Simulation summary

- Al3Ti [I4/mmm, No. 139], suspended (112)-oriented film, 0.91 nm in thickness,, D022 structure, 4 atomic layers, 300 K, current along [1-10]: PBEsol on rescaled r²SCAN geometries (remark: not checked against measurements; functionals differ widely on its moments) ballistic conductance divided by width (Gb/W) 4.31 G₀/nm, ballistic conductance normalised to cross-sectional area 0.365 ×10¹⁵ S/m², per-area ballistic conductance ratio (G/A)/(G/A)_bulk 0.746, σ/σ_bulk (same constant τ) 0.407
- AuAl2 [Fm-3m, No. 225], suspended (111)-oriented film, 1.73 nm in thickness,, 15 atomic layers, both faces Al-terminated and cut 0.87 Å above the next Au layer, 300 K, current along [1-21]: PBEsol + non-self-consistent spin-orbit coupling on rescaled r²SCAN geometries (remark: not checked against measurements) ballistic conductance divided by width (Gb/W) 11.8 G₀/nm, ballistic conductance normalised to cross-sectional area 0.528 ×10¹⁵ S/m², per-area ballistic conductance ratio (G/A)/(G/A)_bulk 0.764, σ/σ_bulk (same constant τ) 0.622
- Pd2Al3 [P-3m1, No. 164], suspended (11-20)-oriented film, 0.63 nm in thickness,, 3 atomic layers, 300 K, current along [1-100]: PBEsol on rescaled r²SCAN geometries (remark: not checked against measurements) ballistic conductance per unit width at E − EF = -0.2 eV 5.92 G₀/nm, ballistic conductance per unit width at E − EF = -0.1 eV 5.91 G₀/nm, ballistic conductance per unit width at E − EF = +0.1 eV 5.42 G₀/nm, ballistic conductance per unit width at E − EF = +0.2 eV 4.84 G₀/nm
- Pd2Si [P-62m], free-standing 1.68 nm thick (10-10) film, 21 atomic layers, both faces Pd-terminated and cut 0.34 Å above the next Si layer, 300 K, current along [1-210]: RPBE on rescaled r²SCAN geometries (remark: not checked against measurements) ballistic conductance divided by width (Gb/W) 6.19 G₀/nm, ballistic conductance normalised to cross-sectional area 0.281 ×10¹⁵ S/m², per-area ballistic conductance ratio (G/A)/(G/A)_bulk 0.783, σ/σ_bulk (same constant τ) 0.569
- TaC [Fm-3m, No. 225], suspended (111)-oriented film, 1.93 nm in thickness,, 15 atomic layers, both faces Ta-terminated, 300 K, current along [10-1]: r2SCAN (remark: not checked against measurements) ballistic conductance per unit width at E − EF = -0.2 eV 13.4 G₀/nm, ballistic conductance per unit width at E − EF = -0.1 eV 14.4 G₀/nm, ballistic conductance per unit width at E − EF = +0.1 eV 12.3 G₀/nm, ballistic conductance per unit width at E − EF = +0.2 eV 12.7 G₀/nm
- Al3Zr [I4/mmm, No. 139], suspended (101)-oriented film, 1.22 nm in thickness,, D023 structure, 25 atomic layers, both faces Al-terminated and cut 0.49 Å above the next Al layer, 300 K, current along [010]: PBEsol + non-self-consistent spin-orbit coupling on rescaled r²SCAN geometries (remark: not checked against measurements) ballistic conductance divided by width (Gb/W) 6.18 G₀/nm, ballistic conductance normalised to cross-sectional area 0.395 ×10¹⁵ S/m², per-area ballistic conductance ratio (G/A)/(G/A)_bulk 0.894, σ/σ_bulk (same constant τ) 0.357
- MoSi2 [I4/mmm, No. 139], suspended (110)-oriented film, 2.94 nm in thickness,, 13 atomic layers, with 5.6 N atoms/nm² adsorbed in an ordered layer on the top face, 300 K, current along [1-1-1]: RPBE on rescaled r²SCAN geometries (remark: not checked against measurements) ballistic conductance divided by width (Gb/W) 6.97 G₀/nm, ballistic conductance normalised to cross-sectional area 0.182 ×10¹⁵ S/m², per-area ballistic conductance ratio (G/A)/(G/A)_bulk 1.25, σ/σ_bulk (same constant τ) 0.849, ballistic conductance normalized to the clean-film value in the same crystallographic direction 0.819
- Ru [P63/mmc, No. 194], suspended (11-20)-oriented film, 0.68 nm in thickness,, 5 atomic layers, with 5 Cl atoms/nm² adsorbed in an ordered layer on the top face, 300 K, current along [0001]: RPBE on rescaled r²SCAN geometries (remark: not checked against measurements; functionals differ widely on its moments) ballistic conductance divided by width (Gb/W) 7.60 G₀/nm, ballistic conductance normalised to cross-sectional area 0.862 ×10¹⁵ S/m², per-area ballistic conductance ratio (G/A)/(G/A)_bulk 0.522, σ/σ_bulk (same constant τ) 0.192, relative contribution of the majority spin channel to the total ballistic conductance 50 %, ballistic conductance normalized to the clean-film value in the same crystallographic direction 0.640
- ScAl [Pm-3m, No. 221], suspended (110)-oriented film, 0.48 nm in thickness,, 2 atomic layers, 300 K, current along [1-10]: r2SCAN (remark: not checked against measurements) ballistic conductance per unit width at E − EF = -0.2 eV 3.67 G₀/nm, ballistic conductance per unit width at E − EF = -0.1 eV 4.25 G₀/nm, ballistic conductance per unit width at E − EF = +0.1 eV 4.57 G₀/nm, ballistic conductance per unit width at E − EF = +0.2 eV 3.80 G₀/nm
- Os [P63/mmc, No. 194], suspended (11-20)-oriented film, 3.01 nm in thickness,, 22 atomic layers, 300 K, current along [0001]: PBEsol on rescaled r²SCAN geometries (remark: not checked against measurements; functionals differ widely on its moments) ballistic conductance divided by width (Gb/W) 39.8 G₀/nm, ballistic conductance normalised to cross-sectional area 1.03 ×10¹⁵ S/m², per-area ballistic conductance ratio (G/A)/(G/A)_bulk 0.711, σ/σ_bulk (same constant τ) 0.489
- Al3Hf [I4/mmm, No. 139], suspended (101)-oriented film, 0.81 nm in thickness,, D022 structure, 9 atomic layers, both faces Al-terminated and cut 0.90 Å above the next Al layer, 300 K, current along [010]: PBEsol on rescaled r²SCAN geometries (remark: not checked against measurements; partly reconstructed from the ideal cut) ballistic conductance per unit width at E − EF = -0.2 eV 5.13 G₀/nm, ballistic conductance per unit width at E − EF = -0.1 eV 3.97 G₀/nm, ballistic conductance per unit width at E − EF = +0.1 eV 3.60 G₀/nm, ballistic conductance per unit width at E − EF = +0.2 eV 4.13 G₀/nm
- Ta2N [P-3m1, No. 164], suspended (01-11)-oriented film, 0.7 nm in thickness,, 9 atomic layers, both faces Ta-terminated and cut 0.18 Å above the next N layer, 300 K, current along [11-2-3]: RPBE on rescaled r²SCAN geometries (remark: not checked against measurements) ballistic conductance per unit width at E − EF = -0.2 eV 4.41 G₀/nm, ballistic conductance per unit width at E − EF = -0.1 eV 4.38 G₀/nm, ballistic conductance per unit width at E − EF = +0.1 eV 4.21 G₀/nm, ballistic conductance per unit width at E − EF = +0.2 eV 4.58 G₀/nm